crystal	symmetry	theory	result
Sc8MgNi2	C2/m, No. 12	DFT (r2SCAN)	magnetization M 0.00 μB/atom
Rb2UO2S2	C2/m	r²SCAN+rVV10	elastic stiffness constant C46 5.6 GPa